Computed values

CdTe (F-43m) with As on 1.56% of the Te sites (2.3×10²⁰ cm⁻³), periodic array of neutral dopants, at the undoped r2SCAN+rVV10 lattice, no spin-orbit coupling by LAK on r²SCAN geometries (remark: not checked against measurements) => band velocity at the Fermi surface normalized to the undoped band's (corrected for the dopant array's band folding) 0.93, Bloch character of the unfolded band at the Fermi energy 85 %, fraction of the band's weight on arsenic at the Fermi surface 5.8 %, pre-doping band weight on the replaced atom at E_F 1.3 %
interstitial O near the interface of Al2O3 on cation-terminated In0.5Ga0.5As(001), 0.7 Å into the In0.5Ga0.5As from interface 2, the lower cation-terminated (001) face of In0.5Ga0.5As against Al2O3, bonded to 1 As + 1 In at charge +2, bonded to 1 Al + 1 Ga + 1 In at charge -2 by HISS (remark: one site in one model; the same calculation in HSE06 missed its lab check) => effective U for charge state +1 0.04 eV
polar orthorhombic (Pca21) ZrO2 with Al on 3.12% of the cation sites and Cl on 1.56% of the anion sites, stress-free, one quasi-random Zr31AlO63Cl cell, uniform polarization reversal with the polar and spacer layers swapping roles by GGA-PBEsol (remark: the same calculation in r2SCAN+rVV10 missed its lab check; real films switch at far lower fields) => forward intrinsic coercive field (maximum-slope estimate from the switching path) 9.5 MV/cm, ideal coercive field from the steepest point of the switching energy profile, backward 5.2 MV/cm
alpha-quartz SiO2 in P3221, interstitial B, net spin 0 μB at charge +3 and 1 μB at charge +2 by HISS (remark: one charge is never the lowest (negative U); an unsure charge correction) => generalised configuration coordinate offset ΔQ between the +3 and +2 charge states 5.16 amu^½ Å, ΔR_max between charge states +3 and +2 0.81 Å